crystal & symmetry & system & method & result \\
\hline
HfNbSn & I4/mmm & (001) surface, 22.7 Å film & r2SCAN & mean nearest-neighbor separation 2.879 Å; film thickness t from the outermost nuclear positions 19.77 Å; shortest interatomic distance d$_{min}$ 2.866 Å \\
Bi$_{5}$Ba(100) surface & Immm & 7.6 Å film & WC & calculated band-gap energy 0.00 eV \\
Y8S7 & I4/mmm & neutral S vacancy (site 3 of 3), 30-atom cell, S-rich & r2SCAN & E$_{form}$ 4.52 eV \\
Al4As3Sb & I212121 & neutral Sb vacancy, 32-atom cell & HSE06 & calculated energy of the lowest unoccupied state relative to the highest occupied state 0.000 eV \\